DFT results

Crystal & System & Theory & Remark & In 3d BE shift vs. mean In BE of the defect-free film [eV] \\
\hline
amorphous InGaZnO₄ quenched at 270 K/ps & In atom (neighbours O at 2.10, 2.13, 2.19, 2.26 and 2.55 Å; H at 1.78 Å; nearest metal Ga at 3.01 Å; 1.78 Å from the defect) at an O vacancy holding two H (charge 0; as two H on metals; the missing O was bonded to 2 In and 1 Ga; nearest metals Ga at 1.8 Å, In at 2.3 Å, Zn at 2.8 Å, In at 2.9 Å and Zn at 3.5 Å) & LAK ΔSCF on r2SCAN geometries & not checked against measurements; a learned potential made the glass; includes a lasting rearrangement of the glass & 0.05 \\